Calculated properties

Within HSE06, Cu replacing Hf in monoclinic hafnia (P21/c, #14) (charge -2, 1 unpaired electron, Cu relaxed off the site) is found to have a d(Cu–O) for the 7th closest O atom among the neighbours of Cu and of its initial site of 2.90 angstrom and a longitudinal spring constant between copper and its 7th nearest oxygen atom among the neighbors of its relaxed and initial positions of -0.9 eV/Å².